First-principles data

crystal & system & method & remark & E_ads (negative for stable adsorption) [eV] \\
\hline
AlCl3 adsorbed on hydroxylated hexagonal La2O3(0001) with 10.0 OH per nm² & molecularly adsorbed at 0.83 per nm² & RPA+rSE@PBEsol//r²SCAN+rVV10 & not checked against measurements; partly dissociated, with a bond stretched by over 18%; one of several forms of this termination; counts from the monomer, though the vapour can be largely dimers; the surface is metastable, as it has a lower form; a bond of the surface opens & -3.91 \\
HI/(2×2)-O/Ru(0001) with a quarter monolayer of hcp-site O & molecularly adsorbed at 0.99 per nm² & r²SCAN+rVV10 & not checked against measurements; at best metastable, as a reacted form is lower in r2SCAN+rVV10 & -1.04 \\